{"compound": "gaseous MoCl4I", "system": "name: tetrachloroiodomolybdenum", "method": "binary-encounter-Bethe (BEB) theory on Hartree-Fock orbitals with an ωB97M-V threshold", "remark": "not checked against measurements; its ionization threshold is unsure; Hartree-Fock's electronic state may differ from DFT's", "total electron ionization cross section at 70 eV [Å²]": 20.3, "total electron ionization cross section at 100 eV [Å²]": 19.5, "total electron ionization cross section at 200 eV [Å²]": 15.1, "total electron ionization cross section at 500 eV [Å²]": 8.66, "total electron ionization cross section at 1000 eV [Å²]": 5.21}
{"compound": "gaseous SCl2", "system": "name: sulfur dichloride", "method": "binary-encounter-Bethe (BEB) theory on Hartree-Fock orbitals with an ωB97M-V threshold", "remark": "not checked against measurements", "total electron ionization cross section at 70 eV [Å²]": 9.47, "total electron ionization cross section at 100 eV [Å²]": 9.06, "total electron ionization cross section at 200 eV [Å²]": 6.97, "total electron ionization cross section at 500 eV [Å²]": 3.97, "total electron ionization cross section at 1000 eV [Å²]": 2.38}
{"compound": "gaseous B(SiH3)3", "system": "name: tris(silyl)borane", "method": "binary-encounter-Bethe (BEB) theory on Hartree-Fock orbitals with an ωB97M-V threshold", "remark": "not checked against measurements", "total electron ionization cross section at 70 eV [Å²]": 15.3, "total electron ionization cross section at 100 eV [Å²]": 14.1, "total electron ionization cross section at 200 eV [Å²]": 10.4, "total electron ionization cross section at 500 eV [Å²]": 5.74, "total electron ionization cross section at 1000 eV [Å²]": 3.39}
{"compound": "gaseous PCl2(NEtMe)", "system": "name: dichloro(ethylmethylamino)phosphine", "method": "binary-encounter-Bethe (BEB) theory on Hartree-Fock orbitals with an ωB97M-V threshold", "remark": "not checked against measurements", "total electron ionization cross section at 70 eV [Å²]": 19.1, "total electron ionization cross section at 100 eV [Å²]": 18.5, "total electron ionization cross section at 200 eV [Å²]": 14.5, "total electron ionization cross section at 500 eV [Å²]": 8.41, "total electron ionization cross section at 1000 eV [Å²]": 5.07}
{"compound": "gaseous Ta(NEt)F3", "system": "name: (ethylimido)trifluorotantalum", "method": "binary-encounter-Bethe (BEB) theory on Hartree-Fock orbitals with an ωB97M-V threshold", "remark": "not checked against measurements; Hartree-Fock's electronic state may differ from DFT's", "total electron ionization cross section at 70 eV [Å²]": 13.0, "total electron ionization cross section at 100 eV [Å²]": 13.3, "total electron ionization cross section at 200 eV [Å²]": 11.4, "total electron ionization cross section at 500 eV [Å²]": 7.18, "total electron ionization cross section at 1000 eV [Å²]": 4.48}
{"compound": "gaseous PbMe4", "system": "name: tetramethyllead", "method": "binary-encounter-Bethe (BEB) theory on Hartree-Fock orbitals with an ωB97M-V threshold", "remark": "not checked against measurements; too low, as an outer core shell is left out", "total electron ionization cross section at 70 eV [Å²]": 17.0, "total electron ionization cross section at 100 eV [Å²]": 16.1, "total electron ionization cross section at 200 eV [Å²]": 12.3, "total electron ionization cross section at 500 eV [Å²]": 7.00, "total electron ionization cross section at 1000 eV [Å²]": 4.19}
{"compound": "gaseous GaEt2Cl", "system": "name: chlorodiethylgallium", "method": "binary-encounter-Bethe (BEB) theory on Hartree-Fock orbitals with an ωB97M-V threshold", "remark": "not checked against measurements", "total electron ionization cross section at 70 eV [Å²]": 17.1, "total electron ionization cross section at 100 eV [Å²]": 16.7, "total electron ionization cross section at 200 eV [Å²]": 13.2, "total electron ionization cross section at 500 eV [Å²]": 7.88, "total electron ionization cross section at 1000 eV [Å²]": 4.84}
{"compound": "gaseous WCl2(NH2)", "system": "name: amidodichlorotungsten", "method": "binary-encounter-Bethe (BEB) theory on Hartree-Fock orbitals with an ωB97M-V threshold", "remark": "not checked against measurements; Hartree-Fock's electronic state may differ from DFT's", "total electron ionization cross section at 70 eV [Å²]": 13.5, "total electron ionization cross section at 100 eV [Å²]": 13.0, "total electron ionization cross section at 200 eV [Å²]": 10.3, "total electron ionization cross section at 500 eV [Å²]": 5.99, "total electron ionization cross section at 1000 eV [Å²]": 3.63}
{"compound": "gaseous Se(vinyl)", "system": "name: vinylselenium", "method": "binary-encounter-Bethe (BEB) theory on Hartree-Fock orbitals with an ωB97M-V threshold", "remark": "not checked against measurements", "total electron ionization cross section at 70 eV [Å²]": 8.87, "total electron ionization cross section at 100 eV [Å²]": 8.38, "total electron ionization cross section at 200 eV [Å²]": 6.37, "total electron ionization cross section at 500 eV [Å²]": 3.62, "total electron ionization cross section at 1000 eV [Å²]": 2.16}
{"compound": "gaseous MeSH", "system": "name: methanethiol", "method": "binary-encounter-Bethe (BEB) theory on Hartree-Fock orbitals with an ωB97M-V threshold", "remark": "not checked against measurements", "total electron ionization cross section at 70 eV [Å²]": 7.08, "total electron ionization cross section at 100 eV [Å²]": 6.72, "total electron ionization cross section at 200 eV [Å²]": 5.13, "total electron ionization cross section at 500 eV [Å²]": 2.91, "total electron ionization cross section at 1000 eV [Å²]": 1.74}
{"compound": "gaseous TaCl4(OPh)", "system": "name: tetrachloro(phenoxo)tantalum", "method": "binary-encounter-Bethe (BEB) theory on Hartree-Fock orbitals with an ωB97M-V threshold", "remark": "not checked against measurements; Hartree-Fock's electronic state may differ from DFT's", "total electron ionization cross section at 70 eV [Å²]": 28.0, "total electron ionization cross section at 100 eV [Å²]": 27.4, "total electron ionization cross section at 200 eV [Å²]": 21.9, "total electron ionization cross section at 500 eV [Å²]": 12.9, "total electron ionization cross section at 1000 eV [Å²]": 7.82}